Simulation summary

PET-OMat-S (machine-learned potential) run on ZrInSeS (space group R3m) (remark: without LO-TO splitting) finished: highest phonon wavenumber at q = 0 (without LO–TO splitting) = 299 cm⁻¹
HSE06 run on In2Ga6P3As5 (space group P1), neutral As-on-Ga antisite defect (site 4 of 6), supercell size: 32 atoms, reference: pure elements (remark: doubtful: it includes the strain energy of another functional's geometry) finished: ΔE_f = 2.60 eV